DFT-r2SCAN gives Cu2SnSiAs4 in I-42m a mean atomic volume of 21.9 Å3/atom.
AM05 gives TaW3 in P4/mmm a mean atomic volume of 16.1 Å3/atom.